Relaxed structures from a DFT study of In on Si's site next to interstitial Ni in Si (Fd-3m)

They can include metastable forms and reference structures, such as a clean host or a free molecule. Learned potentials proposed many of the starting structures, and made any amorphous part.

A periodic cell (InNiSi255, charge +1), relaxed in r2SCAN:
257
Lattice="-10.8885 10.8885 10.8885 10.8885 -10.8885 10.8885 10.8885 10.8885 -10.8885" pbc="T T T"
Si 9.527 9.539 -9.519
Si 10.884 8.169 -8.165
Si 8.164 10.894 -8.163
Si 9.525 6.812 -6.8
Si 6.803 9.532 -6.804
Si 13.599 8.16 -5.453
Si 8.165 13.606 -5.45
Si 10.884 5.445 -5.444
Si 8.164 8.172 -5.443
Si 5.444 10.893 -5.445
Si 9.524 4.085 -4.087
Si 6.801 6.81 -4.086
Si 12.244 6.808 -4.088
Si 9.526 9.538 -4.091
Si 6.805 12.251 -4.083
Si 4.088 14.973 -4.077
Si 5.439 2.728 -2.727
Si 8.164 5.448 -2.727
Si 13.615 5.449 -2.737
Si 5.441 8.167 -2.723
Si 10.89 8.183 -2.738
Si 2.767 10.895 -2.674
Si 8.166 10.89 -2.724
Si 5.45 13.611 -2.718
Si 2.721 16.332 -2.72
Si 6.807 4.083 -1.366
Si 12.256 4.09 -1.383
Si 4.082 6.807 -1.362
Si 9.526 6.829 -1.389
Si 14.968 6.802 -1.361
Si 6.805 9.529 -1.363
Si 4.081 17.693 -1.364
Si 1.374 9.545 -1.336
Si 4.113 12.259 -1.327
Si 1.37 14.981 -1.339
Si 21.773 0.002 -0.003
Si 2.721 2.721 -0.007
Si 8.172 2.715 -0.01
Si 13.645 2.733 -0.047
Si 0.003 5.429 0.018
Si 5.447 5.44 -0.002
Si 10.899 5.479 -0.047
Si 2.73 8.162 0.014
Si 8.168 8.166 -0.006
Si 0.015 10.888 0.039
Si 5.462 10.884 0.019
Si 2.729 13.612 0.016
Si 8.168 13.607 -0.003
Si 0.001 16.34 0.016
Si 5.44 16.326 -0.005
Si 2.715 19.051 -0.005
Si 6.759 1.337 1.288
Si 12.289 1.383 1.298
Si 9.549 4.123 1.298
Si 14.967 -1.355 1.357
Si 1.356 1.364 1.353
Si 17.692 1.36 1.359
Si -1.364 4.075 1.37
Si 4.088 4.077 1.357
Si 14.976 4.088 1.354
Si 1.365 6.8 1.368
Si 6.811 6.801 1.357
Si 12.253 6.81 1.354
Si -1.361 9.525 1.376
Si 4.091 9.524 1.371
Si 9.526 9.527 1.359
Si 6.816 12.25 1.37
Si 1.373 12.255 1.384
Si -1.356 14.984 1.384
Si 4.086 14.972 1.369
Si 1.361 17.697 1.369
Si 8.022 -0.144 2.58
Si 11.039 2.874 2.601
Si 16.324 -2.71 2.726
Si 2.711 -0.006 2.705
Si 13.606 0.028 2.705
Si 0.002 2.718 2.726
Si 5.446 2.688 2.705
Si 16.333 2.724 2.715
Si -2.722 5.442 2.725
Si 2.731 5.434 2.724
Si 8.194 5.44 2.705
Si 13.649 5.483 2.718
Si 0.003 8.159 2.73
Si 5.455 8.158 2.726
Si 10.89 8.167 2.715
Si -2.718 10.893 2.733
Si 2.732 10.883 2.734
Si 8.171 10.886 2.725
Si 0 13.611 2.736
Si 5.447 13.607 2.724
Si -2.728 16.343 2.734
Si 2.708 16.319 2.724
In 9.533 1.367 3.871
Si 12.208 -1.325 4.04
Si 6.841 4.042 4.04
Si 14.951 -4.063 4.082
Si 1.357 -1.359 4.079
Si 6.756 -1.41 4.068
Si -1.362 1.362 4.082
Si 4.064 1.353 4.069
Si 14.974 1.365 4.081
Si 1.364 4.081 4.085
Si 12.305 4.139 4.084
Si 17.692 4.081 4.081
Si -1.361 6.8 4.086
Si 4.103 6.785 4.082
Si 9.531 6.808 4.081
Si -4.076 9.535 4.089
Si 1.369 9.518 4.086
Si 6.809 9.526 4.085
Si 12.247 9.526 4.081
Si 4.089 12.248 4.088
Si -1.36 12.251 4.09
Si 1.356 14.967 4.092
Si 4.06 17.671 4.081
Si 10.882 -5.442 5.445
Si 16.317 -5.429 5.446
Si 8.142 -2.76 5.422
Si 13.58 -2.689 5.445
Si 0 0.005 5.439
Si 5.406 -0.024 5.422
Si 2.724 2.717 5.445
Si 13.621 2.729 5.442
Si 0.002 5.439 5.444
Si 5.477 5.414 5.445
Si 10.895 5.456 5.442
Si -2.721 8.163 5.444
Si 2.736 8.152 5.446
Si 8.17 8.167 5.444
Si 0.004 10.882 5.446
Si 5.449 10.886 5.445
Si 10.884 10.887 5.438
Si -2.729 13.615 5.446
Si 2.723 13.606 5.445
Si 5.437 16.322 5.435
Si 10.991 -0.099 5.653
Si 8.067 2.825 5.653
Ni 8.908 0.742 6.255
Si 9.527 -6.806 6.806
Si 14.963 -6.796 6.802
Si 6.795 -4.103 6.804
Si 12.229 -4.063 6.804
Si 9.506 -1.458 6.831
Si 4.063 -1.371 6.804
Si 14.968 -1.351 6.805
Si 6.708 1.34 6.831
Si 1.36 1.361 6.806
Si -1.36 4.072 6.795
Si 4.102 4.063 6.804
Si -4.083 6.799 6.799
Si 1.369 6.797 6.802
Si 6.815 6.802 6.805
Si 12.251 6.81 6.811
Si -1.359 9.522 6.801
Si 4.087 9.524 6.803
Si 9.528 9.528 6.806
Si 1.363 12.246 6.802
Si 6.815 12.249 6.797
Si -4.089 12.252 6.801
Si 4.085 14.967 6.8
Si 12.307 1.382 6.871
Si 9.548 4.141 6.871
Si -2.723 5.427 8.147
Si 10.886 -8.167 8.165
Si 8.167 -5.448 8.169
Si 13.602 -5.433 8.166
Si 5.432 -2.733 8.152
Si 10.896 -2.737 8.24
Si 2.718 0.002 8.169
Si -0.001 2.72 8.165
Si 5.429 2.73 8.24
Si 10.893 2.728 8.202
Si 2.732 5.436 8.166
Si 8.172 5.49 8.214
Si -5.452 8.159 8.151
Si 0.005 8.161 8.161
Si 5.445 8.164 8.165
Si 10.888 8.172 8.17
Si -2.726 10.885 8.156
Si 2.725 10.887 8.161
Si 8.167 10.889 8.164
Si 0.001 13.612 8.156
Si 5.46 13.612 8.151
Si 8.171 0.005 8.273
Si 9.525 -9.527 9.526
Si 6.808 -6.807 9.528
Si 12.245 -6.802 9.525
Si 1.359 -1.358 9.528
Si 6.778 -1.388 9.539
Si -1.361 1.359 9.526
Si -4.079 4.082 9.526
Si 1.363 4.08 9.525
Si -1.359 6.779 9.494
Si 4.084 6.804 9.527
Si -4.093 9.518 9.503
Si 1.36 9.529 9.522
Si 6.806 9.527 9.526
Si -1.362 12.249 9.51
Si 4.106 12.249 9.5
Si -6.833 12.252 9.494
Si 9.519 -4.103 9.558
Si 4.063 1.353 9.558
Si 9.545 1.379 9.587
Si 6.822 4.096 9.553
Si 9.536 6.835 9.562
Si -2.734 8.126 10.834
Si -5.485 10.878 10.834
Si 8.167 -8.168 10.889
Si 5.449 -5.442 10.885
Si 2.724 -2.717 10.885
Si 8.168 -2.726 10.905
Si -0.003 0.001 10.889
Si 5.44 0.002 10.905
Si 2.707 2.726 10.906
Si 8.166 2.737 10.928
Si -0.001 5.444 10.881
Si 5.439 5.453 10.902
Si 2.718 8.17 10.887
Si 8.161 8.185 10.907
Si -0.007 10.895 10.879
Si 5.444 10.891 10.883
Si -1.359 4.078 12.241
Si -4.089 6.798 12.237
Si 1.354 6.811 12.246
Si -6.813 9.522 12.237
Si -1.386 9.482 12.176
Si 6.802 -4.084 12.258
Si 4.082 -1.364 12.258
Si 1.352 1.359 12.259
Si 6.803 1.362 12.264
Si 4.078 4.087 12.256
Si 6.801 6.814 12.259
Si 5.458 -2.708 13.617
Si 2.719 0.001 13.613
Si -0.004 2.725 13.614
Si 5.436 2.726 13.619
Si -2.728 5.434 13.594
Si 2.712 5.453 13.613
Si -5.482 8.129 13.601
Si -0.035 8.169 13.593
Si 4.105 -4.061 14.974
Si -1.361 1.361 14.97
Si 4.078 1.362 14.975
Si -4.081 4.079 14.967
Si 1.358 4.087 14.973
Si 6.795 4.092 14.974
Si -1.369 6.787 14.957
Si 5.445 -5.446 16.33
Si 2.72 -2.721 16.33
Si 5.44 0.002 16.333
Si -2.718 2.723 16.328
Si 2.717 2.725 16.333
Si 4.077 -1.361 17.688
Si 1.349 1.363 17.683
Si 2.704 0 19.035
Si 1.359 -1.357 20.414

A periodic cell (InNiSi255, net moment 1 μB), relaxed in r2SCAN:
257
Lattice="-10.8885 10.8885 10.8885 10.8885 -10.8885 10.8885 10.8885 10.8885 -10.8885" pbc="T T T"
Si 9.526 9.538 -9.52
Si 10.885 8.168 -8.166
Si 8.164 10.893 -8.163
Si 9.525 6.811 -6.801
Si 6.803 9.531 -6.804
Si 12.246 9.528 -6.81
Si 13.601 8.16 -5.451
Si 10.884 5.445 -5.444
Si 8.164 8.171 -5.443
Si 5.442 10.891 -5.444
Si 8.165 13.606 -5.449
Si 9.524 4.084 -4.085
Si 6.803 6.807 -4.085
Si 12.245 6.807 -4.087
Si 9.526 9.539 -4.092
Si 6.804 12.25 -4.083
Si 4.086 14.973 -4.081
Si 5.441 2.726 -2.725
Si 8.165 5.447 -2.725
Si 13.612 5.446 -2.733
Si 5.442 8.166 -2.724
Si 10.889 8.184 -2.738
Si 2.761 10.895 -2.685
Si 8.165 10.89 -2.723
Si 5.448 13.611 -2.719
Si 2.719 16.33 -2.721
Si 6.808 4.082 -1.361
Si 12.254 4.088 -1.376
Si 4.083 6.805 -1.36
Si 9.527 6.83 -1.388
Si 14.968 6.803 -1.362
Si 6.805 9.528 -1.362
Si 1.361 14.972 -1.352
Si 4.081 17.692 -1.364
Si 1.373 9.54 -1.342
Si 4.109 12.254 -1.333
Si 10.882 0.005 -0.003
Si 2.721 2.722 -0.005
Si 8.171 2.716 -0.003
Si 13.645 2.728 -0.043
Si 0.002 5.43 0.015
Si 5.447 5.441 0
Si 10.893 5.479 -0.043
Si 2.728 8.164 0.009
Si 8.166 8.166 -0.004
Si 0.014 10.889 0.029
Si 5.46 10.886 0.016
Si 2.726 13.611 0.008
Si 0 16.337 0.008
Si 5.441 16.328 -0.003
Si 2.717 19.052 -0.003
Si 6.763 1.338 1.302
Si 12.29 1.382 1.307
Si 9.547 4.124 1.307
Si 14.966 -1.356 1.361
Si 1.358 1.363 1.355
Si 17.692 1.36 1.359
Si -1.362 4.075 1.37
Si 4.087 4.078 1.36
Si 14.976 4.087 1.355
Si 1.364 6.801 1.366
Si 6.81 6.8 1.361
Si 12.253 6.81 1.355
Si -1.361 9.526 1.37
Si 4.09 9.525 1.368
Si 9.526 9.526 1.359
Si 6.815 12.249 1.369
Si 1.372 12.253 1.379
Si -1.358 14.983 1.379
Si 4.084 14.971 1.365
Si 1.36 17.695 1.365
Si 8.04 -0.126 2.591
Si 11.038 2.872 2.596
Si 16.327 -2.715 2.725
Si 2.714 -0.004 2.71
Si 13.602 0.016 2.713
Si 0.003 2.719 2.726
Si 5.446 2.697 2.71
Si 16.331 2.723 2.718
Si -2.722 5.441 2.725
Si 2.728 5.439 2.723
Si 8.182 5.436 2.713
Si 13.649 5.483 2.72
Si 0.001 8.161 2.726
Si 5.451 8.161 2.725
Si 10.889 8.165 2.718
Si -2.717 10.894 2.728
Si 2.73 10.885 2.731
Si 8.171 10.887 2.725
Si 0 13.611 2.731
Si 5.445 13.607 2.723
Si -2.726 16.341 2.731
Si 2.709 16.32 2.723
In 9.549 1.383 3.904
Si 14.967 -4.078 4.084
Si 6.768 -1.398 4.073
Si 12.231 -1.355 4.062
Si -1.361 1.362 4.082
Si 4.069 1.355 4.073
Si 14.971 1.362 4.081
Si 1.365 4.082 4.085
Si 6.811 4.065 4.062
Si 12.303 4.137 4.081
Si 17.692 4.081 4.082
Si -1.361 6.802 4.085
Si 4.088 6.801 4.084
Si 9.528 6.805 4.081
Si -4.074 9.537 4.087
Si 1.362 9.525 4.085
Si 6.808 9.525 4.085
Si 12.246 9.526 4.082
Si 4.088 12.248 4.088
Si -1.36 12.251 4.088
Si -4.087 14.973 4.085
Si 1.356 14.967 4.089
Si 6.806 14.969 4.079
Si 4.063 17.674 4.08
Si 10.886 -5.44 5.446
Si 16.328 -5.441 5.444
Si 8.152 -2.748 5.43
Si 13.6 -2.712 5.438
Si 0.001 0.005 5.439
Si 5.418 -0.014 5.43
Si 2.726 2.72 5.446
Si 13.616 2.727 5.443
Si -5.443 5.444 5.442
Si 0.002 5.441 5.444
Si 5.454 5.434 5.438
Si 10.892 5.451 5.443
Si -2.721 8.165 5.444
Si 2.725 8.163 5.444
Si 8.168 8.165 5.445
Si -5.446 10.891 5.444
Si 0.001 10.886 5.445
Si 5.448 10.887 5.446
Si 10.883 10.887 5.439
Si -2.725 13.612 5.445
Si 2.722 13.607 5.445
Si 5.438 16.324 5.437
Si 10.988 -0.094 5.599
Si 8.072 2.822 5.599
Ni 8.905 0.739 6.27
Si 9.528 -6.804 6.805
Si 14.968 -6.801 6.804
Si 6.798 -4.098 6.801
Si 12.241 -4.07 6.808
Si 4.068 -1.367 6.801
Si 9.521 -1.448 6.837
Si 14.968 -1.358 6.805
Si 1.361 1.362 6.805
Si 6.718 1.355 6.837
Si -1.36 4.072 6.795
Si 4.095 4.075 6.808
Si -4.083 6.801 6.8
Si 1.365 6.802 6.804
Si 6.808 6.803 6.805
Si 12.25 6.808 6.808
Si -1.36 9.525 6.804
Si 4.084 9.526 6.804
Si 9.527 9.527 6.805
Si 1.361 12.247 6.804
Si 6.816 12.249 6.797
Si -4.086 12.251 6.804
Si 4.085 14.967 6.801
Si 12.298 1.366 6.855
Si 9.532 4.132 6.855
Si -2.722 5.428 8.149
Si 10.886 -8.166 8.165
Si 8.169 -5.445 8.168
Si 13.606 -5.439 8.165
Si 5.432 -2.733 8.152
Si 10.897 -2.737 8.224
Si 2.721 0.003 8.168
Si 0 2.721 8.165
Si 5.429 2.731 8.224
Si 10.885 2.719 8.181
Si 2.727 5.44 8.165
Si 8.173 5.484 8.204
Si -5.45 8.161 8.155
Si 0.003 8.164 8.164
Si 5.444 8.164 8.165
Si 10.889 8.17 8.169
Si -2.725 10.886 8.161
Si 2.724 10.888 8.163
Si 8.167 10.888 8.165
Si 0 13.611 8.161
Si 5.461 13.612 8.151
Si 8.164 -0.002 8.265
Si 9.526 -9.527 9.526
Si 6.809 -6.805 9.526
Si 12.248 -6.804 9.526
Si 1.36 -1.356 9.526
Si 6.778 -1.388 9.537
Si -1.361 1.36 9.526
Si -4.081 4.082 9.526
Si 1.362 4.082 9.526
Si 6.818 4.096 9.546
Si -1.36 6.78 9.498
Si 4.082 6.806 9.528
Si -4.091 9.52 9.511
Si 1.359 9.531 9.527
Si 6.805 9.527 9.527
Si -1.362 12.249 9.518
Si 4.107 12.25 9.501
Si -6.831 12.251 9.498
Si 9.526 -4.101 9.553
Si 4.065 1.36 9.553
Si 9.54 1.374 9.579
Si 9.532 6.832 9.555
Si -2.728 8.129 10.842
Si -5.482 10.883 10.842
Si 10.885 -10.887 10.887
Si 8.167 -8.168 10.889
Si 5.449 -5.442 10.886
Si 2.724 -2.717 10.886
Si 8.167 -2.727 10.898
Si -0.002 0.001 10.889
Si 5.439 0.002 10.898
Si -2.721 2.72 10.887
Si 2.708 2.724 10.904
Si 8.167 2.737 10.918
Si -0.001 5.444 10.883
Si 5.441 5.451 10.898
Si 2.719 8.169 10.888
Si 8.163 8.182 10.904
Si 5.443 10.889 10.885
Si -1.36 4.08 12.244
Si -4.088 6.801 12.241
Si 1.355 6.81 12.249
Si -6.81 9.523 12.241
Si -1.385 9.486 12.191
Si 6.805 -4.083 12.256
Si 4.083 -1.361 12.256
Si 1.352 1.361 12.258
Si 6.804 1.362 12.258
Si 4.078 4.086 12.254
Si 6.802 6.813 12.257
Si 5.46 -2.706 13.614
Si 2.719 0.001 13.613
Si -0.004 2.725 13.615
Si 5.439 2.724 13.615
Si -2.727 5.437 13.599
Si 2.717 5.451 13.612
Si -5.474 8.137 13.608
Si -0.026 8.168 13.598
Si 4.107 -4.059 14.973
Si -1.361 1.361 14.97
Si 4.079 1.362 14.974
Si 1.359 4.088 14.974
Si -1.368 6.792 14.962
Si 2.722 -2.72 16.33
Si -2.718 2.723 16.328
Si 2.719 2.725 16.333
Si 4.078 -1.36 17.689
Si 1.35 1.363 17.683
Si 2.705 0.001 19.037
Si 1.359 -1.358 20.414

A periodic cell (InNiSi255, charge -1), relaxed in r2SCAN:
257
Lattice="-10.8885 10.8885 10.8885 10.8885 -10.8885 10.8885 10.8885 10.8885 -10.8885" pbc="T T T"
Si 9.476 9.531 -9.477
Si 10.883 8.164 -8.161
Si 8.134 10.9 -8.134
Si 9.525 6.802 -6.801
Si 6.787 9.527 -6.788
Si 10.887 5.441 -5.44
Si 8.163 8.165 -5.441
Si 5.432 10.888 -5.432
Si 9.526 4.084 -4.08
Si 14.974 4.081 -4.082
Si 6.804 6.805 -4.082
Si 12.251 6.806 -4.085
Si 4.076 9.525 -4.077
Si 9.529 9.528 -4.086
Si 6.803 12.249 -4.081
Si 4.085 14.971 -4.085
Si 10.887 2.722 -2.721
Si 16.337 2.72 -2.722
Si 5.489 2.752 -2.715
Si 2.726 5.421 -2.727
Si 13.611 5.443 -2.723
Si 8.185 5.466 -2.718
Si 5.441 8.163 -2.72
Si 10.897 8.175 -2.723
Si 2.719 10.888 -2.72
Si 8.167 10.887 -2.723
Si 5.443 13.611 -2.722
Si 2.724 16.33 -2.724
Si 9.526 1.361 -1.36
Si 20.411 1.363 -1.359
Si 1.358 4.087 -1.359
Si 6.833 4.112 -1.362
Si 12.25 4.083 -1.362
Si 17.687 4.085 -1.355
Si 4.079 6.796 -1.364
Si 9.541 6.82 -1.361
Si 1.362 9.525 -1.362
Si 6.804 9.526 -1.363
Si 4.078 12.25 -1.364
Si 1.36 14.973 -1.36
Si 4.211 1.455 -1.267
Si 1.267 20.287 -1.267
Ni 0.926 1.795 -0.926
Si 5.489 0.007 0.03
Si 10.887 0.001 0
Si 16.337 0 -0.002
Si 8.169 2.725 0.003
Si 13.61 2.716 -0.006
Si 19.053 2.721 -0.001
Si 2.799 2.761 0.039
Si 0.001 5.446 -0.001
Si 5.446 5.449 0.005
Si 10.891 5.446 -0.001
Si 16.328 5.445 0.001
Si 2.722 8.162 -0.002
Si 8.169 8.17 0.001
Si 0.005 10.888 -0.006
Si 5.435 10.887 -0.009
Si 2.721 13.612 0
Si 8.164 13.609 -0.003
Si -0.003 16.33 0.003
Si 2.715 19.009 0.03
Si -0.04 21.699 0.039
Si 6.79 12.25 1.347
Si 9.526 -1.359 1.362
Si 14.974 -1.36 1.359
Si 1.358 1.363 1.365
Si 6.833 1.36 1.39
Si 12.25 1.359 1.361
Si 17.687 1.367 1.363
Si -1.357 4.079 1.357
Si 4.079 4.134 1.412
Si 9.531 4.083 1.362
Si 14.968 4.075 1.353
Si 1.355 6.811 1.363
Si 6.808 6.809 1.363
Si 12.249 6.804 1.36
Si -1.353 9.531 1.353
Si 4.082 9.525 1.359
Si 9.526 9.53 1.362
Si 1.362 12.249 1.361
Si -1.362 14.968 1.362
Si 4.08 14.973 1.362
Si 1.362 17.666 1.39
Si 10.887 -2.718 2.719
Si 16.329 -2.723 2.725
Si 2.726 -0.005 2.7
Si 8.185 0.004 2.744
Si 13.611 -0.001 2.722
Si 0.001 2.721 2.724
Si 5.446 2.727 2.727
Si 10.891 2.721 2.724
Si 16.328 2.723 2.723
Si -2.719 5.44 2.719
Si 8.169 5.445 2.723
Si 13.61 5.429 2.708
Si -0.001 8.17 2.723
Si 5.445 8.169 2.725
Si 10.891 8.167 2.722
Si -2.708 10.889 2.708
Si 2.723 10.887 2.722
Si 8.144 10.892 2.703
Si 0.001 13.608 2.724
Si 5.44 13.611 2.719
Si -2.723 16.33 2.723
Si 2.718 16.313 2.744
Si 2.71 5.476 2.754
Si 4.081 -4.083 4.083
Si 9.525 -4.079 4.08
Si 14.97 -4.084 4.084
Si 1.364 -1.357 4.074
Si 6.804 -1.36 4.083
Si 12.251 -1.363 4.084
Si -1.364 1.367 4.089
Si 4.079 1.358 4.074
Si 9.541 1.361 4.098
Si 14.969 1.361 4.085
Si -4.083 4.082 4.082
Si 1.355 4.085 4.089
Si 6.808 4.085 4.087
Si 12.249 4.082 4.082
Si -1.36 6.804 4.082
Si 4.083 6.823 4.101
Si 9.53 6.806 4.084
Si 14.968 6.783 4.062
Si -4.062 9.531 4.062
Si 1.361 9.53 4.085
Si 6.806 9.529 4.084
Si -1.36 12.249 4.082
Si 4.084 12.247 4.084
Si 9.498 12.248 4.055
Si -4.084 14.969 4.084
Si 1.36 14.957 4.098
Si 6.801 14.973 4.08
Si 5.441 -5.442 5.444
Si 10.883 -5.439 5.442
Si 2.72 -2.719 5.441
Si 8.163 -2.719 5.444
Si 13.608 -2.726 5.447
Si 0.001 0 5.44
Si 5.441 0.002 5.441
Si -2.724 2.723 5.449
Si 2.722 2.72 5.44
Si 8.169 2.723 5.448
Si 13.61 2.722 5.445
Si -5.442 5.443 5.441
Si -0.001 5.445 5.449
Si 5.445 5.447 5.447
Si 10.891 5.444 5.445
Si 13.627 8.143 5.421
Si -2.721 8.163 5.441
Si 8.17 8.168 5.446
Si -5.421 10.872 5.421
Si -0.001 10.889 5.445
Si 5.447 10.89 5.447
Si 10.858 10.895 5.399
Si -2.722 13.607 5.445
Si -5.447 16.328 5.446
Si 10.897 -0.001 5.453
Si 2.722 8.178 5.456
Si 2.723 13.601 5.453
Si -6.732 9.454 6.732
Si 9.476 -6.755 6.809
Si 6.787 -4.066 6.805
Si 12.252 -4.092 6.809
Si 4.076 -1.355 6.803
Si 9.529 -1.364 6.806
Si 1.362 1.36 6.803
Si 6.804 1.359 6.804
Si 12.252 1.362 6.81
Si -1.353 4.075 6.809
Si 4.082 4.081 6.803
Si 9.526 4.084 6.808
Si -4.062 6.783 6.809
Si 1.361 6.807 6.808
Si 6.806 6.806 6.807
Si 12.254 6.804 6.802
Si -1.361 9.525 6.803
Si 4.085 9.534 6.812
Si 9.543 9.523 6.801
Si -4.082 12.244 6.802
Si 1.36 12.246 6.81
Si 6.814 12.246 6.809
Si -6.802 14.955 6.801
Si -5.421 8.143 8.15
Si 8.134 -5.412 8.178
Si 5.432 -2.711 8.166
Si 10.89 -2.727 8.166
Si 2.719 0.002 8.166
Si 8.167 -0.001 8.165
Si 0.005 2.716 8.167
Si 5.435 2.713 8.165
Si 10.888 2.723 8.168
Si -2.708 5.429 8.167
Si 2.723 5.443 8.165
Si 8.144 5.425 8.17
Si 10.858 8.121 8.173
Si -0.001 8.167 8.167
Si 5.447 8.169 8.168
In -8.191 10.913 8.191
Si -2.72 10.886 8.165
Si 2.722 10.891 8.169
Si 8.189 10.884 8.162
Si 4.08 -4.081 9.527
Si 9.525 -4.077 9.533
Si 1.364 -1.357 9.528
Si 6.803 -1.359 9.527
Si -1.361 1.359 9.527
Si 4.078 1.358 9.528
Si 9.527 1.36 9.526
Si -4.083 4.082 9.528
Si 1.362 4.083 9.527
Si 6.79 4.069 9.528
Si -6.803 6.804 9.522
Si -1.36 6.804 9.528
Si 4.084 6.806 9.525
Si 9.498 6.777 9.526
Si -4.082 9.524 9.522
Si 1.36 9.532 9.525
Si 6.814 9.531 9.524
Si 4.085 12.248 9.526
Si 2.721 -2.722 10.889
Si 8.165 -2.718 10.889
Si 0 0.001 10.89
Si 5.443 0 10.889
Si 2.721 2.722 10.89
Si 8.164 2.719 10.887
Si -5.446 5.444 10.885
Si 0.001 5.446 10.886
Si 5.44 5.441 10.889
Si -2.722 8.167 10.885
Si 2.723 8.175 10.88
Si 8.161 8.164 10.893
Si 6.806 -4.084 12.248
Si 4.085 -1.363 12.249
Si 6.806 1.361 12.248
Si -1.362 4.083 12.246
Si -4.084 6.806 12.247
Si 1.36 6.82 12.236
Si -6.801 9.523 12.233
Si 1.36 1.361 12.251
Si 4.08 4.084 12.251
Si 6.801 6.802 12.251
Si 5.447 -2.725 13.609
Si 2.724 -0.002 13.608
Si -0.003 2.725 13.608
Si 5.443 2.719 13.61
Si -2.723 5.445 13.608
Si 2.718 5.466 13.591
Si -5.447 8.168 13.606
Si 1.362 4.112 14.944
Si 1.366 -1.364 14.97
Si 4.086 1.356 14.97
Si -2.728 2.727 16.331
Si 2.715 2.752 16.287
Si 1.267 1.455 17.565
Si -0.04 2.761 18.977
